Calculated properties

DFT (r2SCAN) predicts that interstitial H near the interface of SiO2 on relaxed Si0.5Ge0.5(001) (d = 8.6 Å from interface 1 into Si$_{0.5}$Ge$_{0.5}$, q = +1: 2 Si neighbours, q = -1: 1 Si neighbours) (remark: one site in one model; shallow levels aren't counted) has a stable charge with the Fermi level at the VBM of Si0.5Ge0.5 of 1 e and a stable charge with the Fermi level at the CBM of Si0.5Ge0.5 of -1 e.